Task: estimate the MACE-MPA-0 (machine-learned potential) result for tetragonal Hf1 La2 N2 S2 in I4/mmm.
Answer: atomic volume 19 Å3/atom